Calculated properties

a mean-field microkinetic model on optB88-vdW//rev-vdW-DF2 (worse than guessing on published processes) gives the thermal ALD cycle MoO2F2 / purge / (CH3)3CNH2 / purge for Mo on Mo(110) (doses: 10 Pa for 2 s then 100 Pa for 10 s, with 5 s purges) (remark: this model missed its lab check; saturation is unsure, as dense layers rebuild the surface; no growth of Mo; that may be false, as this functional puts deposition too far uphill) a net Mo growth per cycle (100 °C) of 0.00 atoms/nm² and a net Mo growth per cycle (200 °C) of 0.00 atoms/nm².